Simulation summary

At the r2SCAN+U level, Nb5V4O12 (Pm) shows a bulk modulus B_0 of 142 GPa.
At the r2SCAN+rVV10 level, S2Si (P-4m2) shows a bulk modulus B_0 of 35 GPa.
According to r2SCAN, MnNi6Cu (Fm-3m) has a bulk modulus B_0 of 193 GPa.
At the r2SCAN level, MnFeIrSi (P4/nmm) shows a bulk modulus B_0 of 232 GPa.
According to r2SCAN, F2InO2Y (P21) has a bulk modulus B_0 of 61 GPa.
According to r2SCAN+rVV10, AsCsSb (I-4) has a bulk modulus B_0 of 12 GPa.
According to r2SCAN, Al2CS (I-42d) has a bulk modulus B_0 of 121 GPa.
At the r2SCAN level, Li2Ba4SrGa2P4H2S2 (Pc) shows a bulk modulus B_0 of 45 GPa.
At the r2SCAN level, RhP2 (Pbca) shows a bulk modulus B_0 of 179 GPa.
According to r2SCAN+rVV10, I3KMg (Pnma) has a bulk modulus B_0 of 20 GPa.
At the r2SCAN+D4 level, AgBiTe3 (R-3m) shows a bulk modulus B_0 of 52 GPa.
According to r2SCAN, BLiSi (P63mc) has a bulk modulus B_0 of 119 GPa.
According to r2SCAN, AlGeO6Ta (P42nm) has a bulk modulus B_0 of 245 GPa.
At the r2SCAN+rVV10 level, C3Hf2Se2Ta2 (P-3m1) shows a bulk modulus B_0 of 98 GPa.
At the r2SCAN level, Ti2NbWC4 (P63/mmc) shows a bulk modulus B_0 of 308 GPa.
According to r2SCAN, Ag2CdS4Si (I-42m) has a bulk modulus B_0 of 64 GPa.
According to PBEsol, Ir5Li3NiZn (Cm) has a bulk modulus B_0 of 163 GPa.
According to r2SCAN, Al3N13O3Si9 (P63/m) has a bulk modulus B_0 of 228 GPa.
At the r2SCAN+rVV10 level, O6PbSrTi2 (I4mm) shows a bulk modulus B_0 of 136 GPa.
At the r2SCAN level, Fe2Pt3Sn (Cmmm) shows a bulk modulus B_0 of 195 GPa.
At the r2SCAN level, BaCd2Mg4 (P42/mnm) shows a bulk modulus B_0 of 35 GPa.
According to r2SCAN, BaSrCrWO6 (F-43m) has a bulk modulus B_0 of 181 GPa.
According to r2SCAN+rVV10, Cs3MoNb3Te8 (P63/mmc) has a bulk modulus B_0 of 43 GPa.
At the r2SCAN+U level, CoSnTa2O8 (Immm) shows a bulk modulus B_0 of 202 GPa.